Computed values

HgPbPd9Tl (I4mm, #107) by DFT (r2SCAN) => share of sunlight that a flat surface absorbs 36 %, plasmonic quality −ε1/ε2 at 633 nm 0.39, reflectance at 633 nm 61 %, transmittance of daylight through a film 10 nm thick 26 %